[HSE06 ΔSCF on r²SCAN+rVV10 geometries] amorphous Al2O3 with a surface OH density of 7.2 nm⁻², surface O atom (bonded to 3 Al; accepting an H bond from O; 2.9 Å below the adsorbate-free surface's top heavy atom) beside reacted MeSO3H (split into CH3O3S (on Al) and H (on O)), coverage 0.90 × 10¹⁴ cm⁻² (remark: its lab check passed, but had no case like this; one small patch, and a learned potential made the glass; the surface is metastable, as it has a lower form; other products may be lower): core-level O 1s binding energy (from the vacuum level of the adsorbate-free surface, calibrated to one measured line) = 536.23 eV, core-level O 1s binding-energy shift (relative to the substrate's own line) = 0.24 eV
[RPBE on rescaled r²SCAN geometries] Pd2Si (palladium silicide) (space group P-62m), nitrogen interstitial (N_i), P_N2 = 1 bar, solid solution only, compounds not considered (remark: not checked against measurements): log10 of the solubility in N atoms per host atom (100 °C) = -34.5, log10 of the solubility in N atoms per host atom (400 °C) = -21.1, log10 of the solubility in N atoms per host atom (800 °C) = -14.8
[r²SCAN with semicore states] InGaZnO4 in a low-density amorphous state at 5.53 g/cm³, Zn atom (bonded to 4 O at 1.90 to 2.10 Å), non-defective cell, melt-quench realization 8 (remark: such values missed their lab check; a learned potential made the glass): quadrupole coupling C_Q of ⁶⁷Zn = 25.4 MHz
[optB88-vdW//rev-vdW-DF2] Ta(CH3O)2/Al3Ta(110) (Al-terminated) (remark: the same calculation in rev-vdW-DF2 missed its lab check): formation energy (against Ta(s), CH4(g), H2O(g) and H2(g)) = 0.23 eV
[r²SCAN ΔSCF on r²SCAN+rVV10 geometries] GaN(10-10) with one NH2 adsorbed at each top-layer Ga site and one H at each top-layer N site, surface N atom (bonded to 4 Ga; 2.7 Å below the surface's top heavy atom; one of 6 alike) (remark: its lab check passed, but had no case like this): core-level N 1s binding energy (from the vacuum level, calibrated to one measured line) = 401.12 eV, core-level N 1s binding-energy shift (relative to the substrate's own line) = 0.05 eV, initial-state part of the N 1s shift (relative to the substrate's own line) = -0.08 eV, final-state (screening) part of the N 1s shift (relative to the substrate's own line) = 0.13 eV
[r²SCAN+rVV10] OH-terminated amorphous HfO2 (6.7 OH nm⁻²), reaction O-[C3H9Si]* + Hf(MeCp)2Me(OMe) → O-Hf(MeCp)2(OMe)* + [C3H9Si]Me (Hf(MeCp)2Me(OMe) = methoxo(methyl)bis(methylcyclopentadienyl)hafnium) at a full inhibitor layer of (dimethylamino)trimethylsilane (bound by SiMe3(NMe2) + H* → SiC3H9* + C2H7N; 2.5 per nm²), less one molecule per cell,, supercell area of 1.19 nm² (remark: not checked against measurements; an unconfirmed saddle; one patch of a glass that a learned potential made): transition-state energy (relative to the separated reactants) = 1.88 eV, activation barrier (from the adsorbed state) = 3.01 eV
[binary-encounter-Bethe (BEB) theory on Hartree-Fock orbitals with an ωB97M-V threshold] gaseous HfCp2(OH), name: bis(cyclopentadienyl)(hydroxo)hafnium (remark: not checked against measurements; Hartree-Fock's electronic state may differ from DFT's): total electron-impact ionization cross section at 8 eV = 0.728 Å², total electron-impact ionization cross section at 10 eV = 1.79 Å², total electron-impact ionization cross section at 12 eV = 3.53 Å², total electron-impact ionization cross section at 15 eV = 6.15 Å², total electron-impact ionization cross section at 20 eV = 11.7 Å², total electron-impact ionization cross section at 30 eV = 19.9 Å²
[rev-vdW-DF2] CoH(a) → Co(a) + H(a) dissociation step on the Si-terminated CoSi2(111) facet (remark: this method missed its lab check): activation barrier from the adsorbed reactant = 0.19 eV